Simulation summary

According to a mean-field microkinetic model on rev-vdW-DF2 (worse than guessing on published processes), thermal ALD of Rh on Rh(111) using sequential pulses of Rh(hfac)(CO)2, O2 and NH3 (doses: 10 Pa for 2 s then 100 Pa for 10 s then 100 Pa for 10 s, with 5 s purges, hfac: hexafluoroacetylacetonate) (remark: this model missed its lab check; the model has no sink for the precursor's carbon, so any that stays limits growth; no growth of Rh, with solid RhO2 favoured; that may be false, as this functional puts deposition too far uphill; not yet steady) has a net growth per cycle (GPC) of Rh at 200 °C of 0.00 atoms/nm².